Calculated properties

DFT-r2SCAN run on (131) orthorhombic VW surface (Cmmm) finished: electron work function = 4.12 eV
DFT-r2SCAN run on (11-20) hexagonal Hf5Sn3B surface (P63/mcm) finished: electron work function = 4.41 eV
DFT-PBEsol run on (310) tetragonal Ta3B2 surface (P4/mbm) finished: electron work function = 4.33 eV
DFT-r2SCAN run on (10-11) hexagonal ScFe6Ge6 surface (P6/mmm) finished: electron work function = 4.61 eV
r2SCAN+rVV10 run on (010) orthorhombic HfZr2N surface (Cmc21) finished: electron work function = 3.48 eV
DFT-r2SCAN run on W2Al (P-3m1), (10-10) surface finished: electron work function = 4.60 eV
r2SCAN+rVV10 run on MgPd2Sb (Fm-3m), (110) surface finished: electron work function = 4.36 eV
DFT-r2SCAN run on (20-3) monoclinic Sn2Te5 surface (C2/m) finished: electron work function = 4.75 eV
r2SCAN+rVV10 run on (001) tetragonal CaScSb surface (I4/mmm) finished: electron work function = 2.10 eV
DFT-r2SCAN run on (107) tetragonal Ta3Ni2 surface (I4/mmm), spin-restricted finished: electron work function = 4.53 eV
DFT-r2SCAN run on (021) monoclinic Ir3Al5 surface (C2/c) finished: electron work function = 4.10 eV
r2SCAN+U+rVV10 run on orthorhombic CaVO3 (Pnma), (120) surface finished: electron work function = 4.36 eV